[DFT (r2SCAN)] amorphous In-Ga-Zn-O (In:Ga:Zn = 4:1:1), O atom (bonded to 2 In, 1 Ga and 1 Zn; 2.96 Å from the defect) at an O vacancy holding one H (charge -1; as H on metal; the missing O was bonded to 2 In, 1 Ga and 1 Zn; nearest metals Zn at 1.8 Å, In at 1.8 Å, Zn at 2.5 Å, In at 2.7 Å and In at 3.5 Å) (remark: such values missed their lab check; a learned potential made the glass; it may ionize in a larger cell; metals trap two of the electrons, and in HSE06 such forms are almost never as stable as charge +1): NQCC C_Q for ¹⁷O = 2.54 MHz, asymmetry η_Q of the quadrupole coupling tensor = 0.83
[RPBE ΔSCF on r2SCAN+rVV10 geometries] clean Mo(110), surface Mo atom (bonded to 10 Mo, and to N of the adsorbate; 0.1 Å above the adsorbate-free surface's top heavy atom; one of 4 alike) beside the adsorbed product of the step Ti(NMe2)4 → Ti(NMe2)3* + NMe2*, coverage = 0.89/nm2 (remark: its lab check passed, but had no case like this; the product may have lower forms): Fermi-referenced Mo 3d5/2 XPS binding energy calibrated to a single measured peak = 227.74 eV, molybdenum 3d5/2 core-electron binding energy shift (ΔCEBE) from the same level in the substrate = -0.16 eV
[DFT (r2SCAN)] wz-AlN with a cation-site In concentration of 8.33%, film orientation (0001), -2% biaxial strain, single quasi-random Al44In4N48 supercell, mono-domain (remark: the same calculation in r2SCAN+rVV10 missed its lab check): out-of-plane d33,f of a substrate-clamped film = 2.51 pm/V
[r2SCAN with semicore states] amorphous In-Ga-Zn-O (In:Ga:Zn = 3:1:1), O atom (bonded to 2 Ga and 1 Zn at 1.80 to 1.95 Å), melt-quench model no. 2, without defects (remark: such values missed their lab check; a learned potential made the glass): NQCC C_Q for ¹⁷O = 4.81 MHz
[LAK with a full core hole on r2SCAN geometries] amorphous InGaZnO4 generated with a cooling rate of 3 K/ps, O atom (neighbours In at 2.09 Å (which has 4 O), In at 2.16 Å (6 O), In at 2.17 Å (6 O), In at 2.39 Å (6 O)), quenched, defect-free, sample ID 3, 1 eV broadening applied, energy calibrant: measured ZnO peak (remark: such values missed their lab check; a learned potential made the glass): O K-edge absorption onset at a cross section of 0.25 Mb = 531.58 eV, intensity-weighted mean energy of the O K-edge absorption (528–548 eV) = 538.34 eV, oxygen K-edge absorption peak energy (1st of 3 peaks) = 533.4 eV, energy of the 2nd of 3 peaks in the O K-edge XANES = 537.6 eV, position of the 3rd of 3 oxygen K-edge X-ray absorption peaks = 544.9 eV
[CCSD(T)//ωB97X-D3(BJ)] dissociative attachment process e + OsI2 → I + OsI⁻ in the gas phase (remark: not checked against measurements; includes a large, rough spin-orbit shift): thermochemical threshold at 0 K = 0.97 eV
[r2SCAN+rVV10] clean Ru(0001), reaction HfCp(NMe2)3 → C11H22HfN3* + H* (by C-H scission; HfCp(NMe2)3 = (cyclopentadienyl)tris(dimethylamido)hafnium) at a full inhibitor layer of trimethylamine (bound by NMe3 → C3H8N* + ½ H2; 3.2 per nm²), 1.57 nm² of surface per supercell (remark: an unconfirmed saddle; the inhibitors move aside, over an unknown barrier): partial charge of the reacting Ru atom at the transition state from Bader analysis = 0.05 e, partial charge of the reacting C atom at the transition state from Bader analysis = 0.24 e, partial charge of the reacting H atom at the transition state from Bader analysis = -0.08 e
[r2SCAN+rVV10] (101) surface of α-cristobalite SiO2 with 4.9 Q³ silanols/nm², band of the skeletal bend at CH bonded to two C and Hf (the lower in wavenumber of 2 such; 2 modes per cell) at the reacting site after the step O-H* + Hf(MeCp)2Me(OMe) → O-Hf(MeCp)2(OMe)* + CH4, computational cell 1.6 nm² in area (remark: not checked against measurements; the product may have lower forms): IR intensity per cell with the field normal to the surface = 0.3 km/mol
[optB88-vdW//rev-vdW-DF2] SiH3SiHSiH3* → SiH3SiH* + SiH3* on Ru/Si-terminated RuSi(110) with the CsCl structure (remark: not checked against measurements; a bond is so stretched that an adsorbate may be little more than its pieces): Δ_rE for separately adsorbed species = -0.24 eV
[optB88-vdW//rev-vdW-DF2] atomic Cl adsorbed on Si-terminated NiSi2(111) precovered with 3.3 (EtCp) per nm², slab area 1.54 × 10⁻¹⁴ cm² per cell (remark: the same calculation in rev-vdW-DF2 missed its lab check on clean surfaces; the layer rearranges into a lower form than its reference; the search may have missed a lower arrangement of the layer; the clean surface's cell may differ in width): adsorption energy relative to that on the clean surface (positive = destabilized) = 0.34 eV
[r2SCAN ΔSCF] alpha-Al2O3, Mg(Al)-C(Al) complex, charge 0, atom: C with 3 O at 1.28 to 1.32 Å, part of the defect (remark: such values missed their lab check; less sure, as charge may have moved towards the hole): ΔE_B(C 1s) relative to C_Al (q = +1) = -0.43 eV, final-state contribution to the C 1s core-level shift relative to C on the Al site in charge state +1 = 0.06 eV
[r2SCAN+rVV10] (100) facet of AgCl, reaction Ag* + Cl* + Hacac(g) → Ag(acac)* + HCl(g) at a top Ag atom (originally bonded to 4 Cl), periodic surface cell, 1.81 nm² in area (remark: not checked against measurements; the whole slab distorted, so it may not be the real surface): energy of reaction for ligand uptake = 0.77 eV
[HSE06 on r2SCAN geometries] amorphous Ga2O3, Ga atom (bonded to 4 O; 2.77 Å from the defect) at interstitial H (charge +1; as a hydroxyl; nearest metals Ga at 2.5 Å, Ga at 2.7 Å, Ga at 2.8 Å, Ga at 2.8 Å and Ga at 2.8 Å) (remark: such values missed their lab check; a learned potential made the glass): ⁷¹Ga quadrupolar coupling constant C_Q = 26.3 MHz
[ωB97X-D3(BJ)] gaseous GaH2(OH)⁻, doublet, anion of: dihydrido(hydroxo)gallium: shortest central atom–ligand distance d(Ga–H) = 1.616 angstrom, longest Ga(center)–H(ligand) distance = 1.631 angstrom, Ga–O distance = 1.891 angstrom, hydrogen–gallium–hydrogen angle = 114 °, smallest H–Ga–O bond angle = 107 °, max. bond angle H-Ga-O = 109 °
[PBEsol on HSE06 geometries] 2H-AlN, point defect N(Al), charge -2, spin 1, about Cs symmetry, nucleus: Al with 4 N at 1.81 to 1.96 Å, 2.41 Å from the atom with the most spin (remark: the isotropic part lacks core polarization): a_iso(²⁷Al) = -0.47 MHz, ²⁷Al anisotropic hyperfine constant b (A∥ = a + 2b) = 1.69 MHz
[PBE0-D3(BJ)] gas-phase reaction Al(CH3CH(CH2)CH3)Cl2 → AlHCl2 + CH3C(CH2)CH3 (remark: the same calculation in ωB97M-V missed its lab check): reaction enthalpy at 298 K = 123.9 kJ mol⁻¹, reaction entropy change, ΔS_r, at 298 K and 1 bar = 156 J/(mol K)
[PBEsol ΔSCF on HSE06 geometries] orthorhombic-phase (100) Hf0.5Zr0.5O2 on top of a-SiO2, Hf atom (bonded to 1 H at 1.98 Å and 7 O at 2.06 to 2.26 Å; bonded to the added H; 4.0 Å into the orthorhombic Hf0.5Zr0.5O2 from the interface) at interstitial H (charge -1; 4.1 Å into the orthorhombic Hf0.5Zr0.5O2 from the interface) in a stack (remark: atoms' shifts narrowly missed their lab check; one small model of the interface; the alloy is an ordered stand-in; the frozen core made Hf's shifts 21% too large in test molecules): core-level Hf 4f binding-energy shift (relative to the mean line inside the orthorhombic Hf0.5Zr0.5O2 without the defect) = -0.41 eV, initial-state part of the Hf 4f shift (relative to the mean line inside the orthorhombic Hf0.5Zr0.5O2 without the defect) = -0.33 eV, final-state relaxation contribution to the Hf 4f binding energy shift relative to the average for atoms inside pristine orthorhombic Hf0.5Zr0.5O2 = -0.08 eV
[r2SCAN+rVV10] CF2/a-HfO2 (6.7 F nm⁻²), coverage 0.84 per nm², reacted: split into CF (on Hf and O) and F (on Hf), 1 C-F bond opened (remark: not checked against measurements; one small patch, and a learned potential made the glass; the surface is metastable, as it has a lower form; other products may be lower): E_ads for reactive adsorption from the gas phase (negative if exothermic) = -1.95 eV
[PBE0-D3(BJ)] gas-phase reaction Cr(CO)5(py) → Cr(CO)4(py) + CO, py: pyridine: d_reactant(Cr-C), leaving ligand = 1.884 angstrom, total Wiberg-Mayer bond order to the leaving ligand = 0.80, relaxed force constant of the breaking bond = 235 N/m, atoms-in-molecules (AIM) charge on the leaving ligand in the reactant = -0.25 e, electronic dissociation energy to frozen fragments = 189 kJ mol⁻¹
[r2SCAN ΔSCF on HSE06 geometries] orthorhombic-phase (100) HfO2 on top of a-SiO2, O atom (bonded to 1 Si at 1.61 Å and 1 Hf at 2.14 Å with an angle of 125°; 0.7 Å into the amorphous SiO2 from the interface) in a stack (remark: atoms' shifts narrowly missed their lab check; one small model of the interface; includes this model's interface dipole): O 1s core-level shift relative to the mean binding energy inside orthorhombic HfO2 = -0.30 eV
[HSE06 on r2SCAN geometries] amorphous In-Ga-Zn oxide (In:Ga:Zn = 1:3:6), H atom (neighbours Zn at 1.81 Å (which has 4 O); nearest O at 2.33 and 2.39 Å) with the most spin in its sphere at interstitial H (charge 0; as H on metal; nearest metals Zn at 1.8 Å, Zn at 2.4 Å, Ga at 2.7 Å, Ga at 2.8 Å and In at 3.3 Å) (remark: a learned potential made the glass; the structure isn't a minimum in HSE06; this form is never the stable one in HSE06): ¹H isotropic hyperfine coupling constant = 1092 MHz, ¹H hyperfine coupling tensor principal component (smallest in magnitude) = 1090 MHz, ¹H HFCC (intermediate-magnitude principal component) = 1092 MHz, principal value of A(¹H) with the largest magnitude = 1094 MHz
[optB88-vdW//rev-vdW-DF2] CH3CH2CH2 adsorbed on Ni(111) (remark: the same calculation in rev-vdW-DF2 missed its lab check): reaction energy of formation from gaseous CH4 and gaseous H2 = 1.66 eV
[ωB97M(2)//PBE0-D3(BJ)] gas-phase reaction SiH3Et → SiH4 + C2H4 (remark: not checked against measurements): reaction enthalpy at 298 K = 123.8 kJ mol⁻¹
[DFT (r2SCAN)] In2O3 (space group Ia-3) with 6.25% of the In atoms replaced by Ti (1.9×10²¹ cm⁻³), periodic array of neutral dopants, site beside 6 O, at the undoped r2SCAN lattice, site symmetry 2 (remark: the same calculation in HSE06 missed its lab check; another form is close in energy, and other methods may prefer it): spin–orbit coupling (SOC) correction to the optical mass for rigid-band filling of the pure host to the same electron density = 0.0 %